DFT results

## wurtzite-structure AlN containing 4.17 at.% gallium and 4.17 at.% yttrium relative to total cations, zero external stress, random alloy modelled by one Al₄₄Ga₂Y₂N₄₈ SQS
DFT (LDA) results
longitudinal bulk acoustic wave velocity along the c axis, open circuit: 10.25 km s⁻¹

## wurtzite AlN with Zn on 16.7% of the cation sites and Ti on 16.7% of the cation sites, (0001) film at 0% biaxial strain, one quasi-random Al32Zn8Ti8N48 cell
DFT (LDA) results
remark: not checked against measurements
longitudinal bulk acoustic wave velocity along the c axis, open circuit: 8.90 km s⁻¹

## La-substituted wurtzite GaN (33.3% cation-site substitution), (0001) film, 0% epitaxial strain, one Ga₃₂La₁₆N₄₈ SQS supercell
r²SCAN+rVV10 results
remark: not checked against measurements
longitudinal bulk acoustic wave velocity along the c axis, open circuit: 5.88 km s⁻¹

## wurtzite-structure ZnO containing 16.7 at.% lithium and 16.7 at.% indium relative to total cations, zero external stress, random alloy modelled by one Zn₃₂Li₈In₈O₄₈ SQS
hybrid DFT (HSE06) results
remark: not checked against measurements
longitudinal bulk acoustic wave velocity along the c axis, open circuit: 5.15 km s⁻¹

## Sc-substituted wurtzite GaN (33.3% cation-site substitution), zero external stress, random alloy modelled by one Ga₃₂Sc₁₆N₄₈ SQS
hybrid DFT (HSE06) results
remark: not checked against measurements
longitudinal bulk acoustic wave velocity along the c axis, open circuit: 7.20 km s⁻¹

## Y-substituted wurtzite GaN (33.3% cation-site substitution), (0001) film, 0% epitaxial strain, one Ga₃₂Y₁₆N₄₈ SQS supercell
DFT (r2SCAN) results
remark: not checked against measurements
longitudinal bulk acoustic wave velocity along the c axis, open circuit: 6.52 km s⁻¹

## wurtzite-structure Al₀.₇₅Sc₀.₂₅N with 6.25% cation-site occupancy by germanium and 2.08% charge-compensating metal-site vacancies, zero external stress, random alloy modelled by one Al₃₂Sc₁₂Ge₃N₄₈ SQS
DFT (r2SCAN) results
longitudinal bulk acoustic wave velocity along the c axis, open circuit: 9.01 km s⁻¹

## Be-substituted wurtzite ZnO (4.17% cation-site substitution), zero external stress, random alloy modelled by one Zn₄₆Be₂O₄₈ SQS
r²SCAN+rVV10 results
remark: not checked against measurements
longitudinal bulk acoustic wave velocity along the c axis, open circuit: 6.61 km s⁻¹

## In-substituted wurtzite AlN (8.33% cation-site substitution), (0001) film, +1% epitaxial strain, one Al₄₄In₄N₄₈ SQS supercell
DFT-PBEsol results
remark: not checked against measurements
longitudinal bulk acoustic wave velocity along the c axis, open circuit: 9.78 km s⁻¹

## wurtzite-structure GaN containing 12.5 at.% strontium and 12.5 at.% germanium relative to total cations, zero external stress, random alloy modelled by one Ga₃₆Sr₆Ge₆N₄₈ SQS
r²SCAN+rVV10 results
remark: not checked against measurements
longitudinal bulk acoustic wave velocity along the c axis, open circuit: 7.20 km s⁻¹

## wurtzite AlN with Mg on 6.25% of the cation sites and W on 2.08% of the cation sites, stress-free, one quasi-random Al44Mg3WN48 cell
r²SCAN+rVV10 results
longitudinal bulk acoustic wave velocity along the c axis, open circuit: 10.31 km s⁻¹

## La-substituted wurtzite GaN (41.7% cation-site substitution), zero external stress, random alloy modelled by one Ga₂₈La₂₀N₄₈ SQS
hybrid DFT (HSE06) results
remark: not checked against measurements
longitudinal bulk acoustic wave velocity along the c axis, open circuit: 5.55 km s⁻¹

## w-Al₀.₆₇Sc₀.₃₃N:(Mg,O) with Mg substituting 2.08% of cations and O substituting 2.08% of anions, zero external stress, random alloy modelled by one Al₃₁Sc₁₆MgN₄₇O SQS
r²SCAN+rVV10 results
longitudinal bulk acoustic wave velocity along the c axis, open circuit: 8.75 km s⁻¹

## B-substituted wurtzite AlN (16.7% cation-site substitution), (0001) film, -1% epitaxial strain, one Al₄₀B₈N₄₈ SQS supercell
DFT (r2SCAN) results
remark: not checked against measurements
longitudinal bulk acoustic wave velocity along the c axis, open circuit: 11.04 km s⁻¹

## wurtzite GaN with Be on 8.33% of the cation sites and Ge on 8.33% of the cation sites, stress-free, one quasi-random Ga40Be4Ge4N48 cell
hybrid DFT (HSE06) results
remark: not checked against measurements
longitudinal bulk acoustic wave velocity along the c axis, open circuit: 8.19 km s⁻¹

## wurtzite-structure GaN containing 4.17 at.% lithium and 8.33 at.% zirconium relative to total cations, zero external stress, random alloy modelled by one Ga₄₂Zr₄Li₂N₄₈ SQS
DFT (r2SCAN) results
remark: not checked against measurements
longitudinal bulk acoustic wave velocity along the c axis, open circuit: 7.57 km s⁻¹

## wurtzite ZnO with Mg on 4.17% of the cation sites, stress-free, one quasi-random Zn46Mg2O48 cell
hybrid DFT (HSE06) results
remark: not checked against measurements
longitudinal bulk acoustic wave velocity along the c axis, open circuit: 6.50 km s⁻¹

## Ga-substituted wurtzite Al₀.₇₅Sc₀.₂₅N (16.7% cation-site substitution), (0001) film, +3% epitaxial strain, one Al₂₈Sc₁₂Ga₈N₄₈ SQS supercell
DFT-PBEsol results
remark: not checked against measurements
longitudinal bulk acoustic wave velocity along the c axis, open circuit: 8.03 km s⁻¹

## wurtzite AlN with Ca on 8.33% of the cation sites and V on 4.17% of the cation sites, stress-free, one quasi-random Al42Ca4V2N48 cell
DFT (LDA) results
longitudinal bulk acoustic wave velocity along the c axis, open circuit: 9.85 km s⁻¹

## w-Al₀.₆₇Sc₀.₃₃N:(Zn,O) with Zn substituting 2.08% of cations and O substituting 2.08% of anions, zero external stress, random alloy modelled by one Al₃₁Sc₁₆ZnN₄₇O SQS
hybrid DFT (HSE06) results
longitudinal bulk acoustic wave velocity along the c axis, open circuit: 8.66 km s⁻¹

## wurtzite GaN with Gd on 41.7% of the cation sites, stress-free, one quasi-random Ga28Gd20N48 cell
DFT-PBEsol results
remark: not checked against measurements
longitudinal bulk acoustic wave velocity along the c axis, open circuit: 5.39 km s⁻¹

## wurtzite ZnO, stress-free
hybrid DFT (HSE06) results
remark: not checked against measurements
longitudinal bulk acoustic wave velocity along the c axis, open circuit: 6.46 km s⁻¹

## wurtzite-structure AlN containing 8.33 at.% zinc and 8.33 at.% zirconium relative to total cations, zero external stress, random alloy modelled by one Al₄₀Zn₄Zr₄N₄₈ SQS
hybrid DFT (HSE06) results
longitudinal bulk acoustic wave velocity along the c axis, open circuit: 9.59 km s⁻¹

## wurtzite AlN with Y on 33.3% of the cation sites, (0001) film at +3% biaxial strain, one quasi-random Al32Y16N48 cell
DFT-PBEsol results
remark: not checked against measurements
longitudinal bulk acoustic wave velocity along the c axis, open circuit: 7.60 km s⁻¹